CaF2 (111) (Fm-3m)/BAs (110) (F-43m) interface by r2SCAN+rVV10 -> work of separation 0.66 J m-2, closest atomic contact across the interface 1.46 Å, interface dipole barrier -1.46 eV
Nb2O5 (001) (C2/c)/CaNb2O4 (011) (Pbcm) interface by r2SCAN+rVV10 -> work of separation 2.44 J m-2, closest atomic contact across the interface 1.95 Å, interface dipole barrier 2.19 eV
AlInAs2 (112) (P-4m2) [zincblende (110)]/Bi4Si3O12 (110) (I-43d) interface by r2SCAN+rVV10 -> work of separation 0.74 J m-2, closest atomic contact across the interface 1.74 Å, interface dipole barrier 0.40 eV
SrAu2O4 (112) (I41/a)/MgF2 (110) (P42/mnm) interface by r2SCAN+rVV10 -> work of separation 1.10 J m-2, closest atomic contact across the interface 2.01 Å, interface dipole barrier -0.30 eV
LiPd (10-10) (P-6m2)/CoB (210) (Pnma) interface by r2SCAN+rVV10 -> work of separation 3.33 J m-2, closest atomic contact across the interface 2.02 Å, contact potential -0.89 eV
MgH2 (100) (P42/mnm)/MgB7 (011) (Imma) interface by r2SCAN+rVV10 -> work of separation 2.05 J m-2, closest atomic contact across the interface 1.23 Å, interface dipole barrier -0.89 eV
Pd-terminated delafossite-structured PdCoO2 (0001)/Be (0001) interface by r2SCAN+rVV10 (remark: this method failed its lab check) -> work of separation 5.55 J m-2, work of adhesion (lesser of the work of separation and twice the metal surface energy) 3.99 J m-2, equilibrium wetting angle θ_eq 0 degrees
NdSb (100) (Fm-3m)/SrTiO3 (100) (Pm-3m) interface by r2SCAN+rVV10 (remark: this method failed a lab check: work of separation) -> work of separation 0.89 J m-2
Sn-terminated 211 MAX-structured Ti2SnC (0001)/Ir (111) interface by r2SCAN+rVV10 (remark: this method failed its lab check) -> work of separation 3.65 J m-2, work of adhesion (lesser of the work of separation and twice the metal surface energy) 3.65 J m-2, equilibrium wetting angle θ_eq 75 degrees
ScCl3 (0001) (R-3)/ZnO (0001)A (P63mc) interface by r2SCAN+rVV10 -> work of separation 1.22 J m-2, closest atomic contact across the interface 1.96 Å, interface dipole barrier 1.07 eV
HfSe3 (001) (P21/m)/InTaO4 (110) (P2/c) interface by r2SCAN+rVV10 -> work of separation 0.43 J m-2, closest atomic contact across the interface 3.16 Å, interface dipole barrier -0.77 eV
R-3m PtCoO2(01-12) on P4/nmm BaHfN2(001) by r2SCAN+rVV10 (remark: this method failed a lab check: work of separation) -> work of separation 0.93 J m-2
NdB6 (111) (Pm-3m)/NiSi (001) (Pnma) interface by r2SCAN+rVV10 -> work of separation 2.14 J m-2, closest atomic contact across the interface 1.95 Å, contact potential -0.57 eV
F-43m BP(110) on Fd-3m Ag2MoO4(110) by r2SCAN+rVV10 -> work of separation 1.59 J m-2, closest atomic contact across the interface 1.44 Å, interface dipole barrier 0.49 eV
V-terminated 211 MAX-structured V2AlC (0001)/V (110) interface by r2SCAN+rVV10 -> work of separation 5.72 J m-2, work of adhesion (lesser of the work of separation and twice the metal surface energy) 5.72 J m-2, equilibrium wetting angle θ_eq 17 degrees, interfacial distance 2.18 Å
PdGa (100) (P213)/InI (010) (Cmcm) interface by r2SCAN+rVV10 (remark: this method failed a lab check: work of separation) -> work of separation 0.88 J m-2